First-principles data

- Cd2PCl (I-42d, tetragonal): r2SCAN bulk modulus K 38 GPa
- CsHf2S4 (P21/m): r2SCAN bulk modulus K 39 GPa
- TcTe7S4O28 (P1, triclinic): r²SCAN+rVV10 bulk modulus K 37 GPa
- La3N4H3 (R3m, rhombohedral): r2SCAN bulk modulus K 93 GPa
- Ge2As2Te5 (P-3m1, trigonal): r²SCAN+D4 bulk modulus K 37 GPa
- Ru2Mo2TaTi2 (Pnma, orthorhombic): r2SCAN bulk modulus K 238 GPa
- SnMg2GeN4 (I-4, tetragonal): r2SCAN bulk modulus K 147 GPa
- PaOBr3 (C2/m): r²SCAN+rVV10 bulk modulus K 20 GPa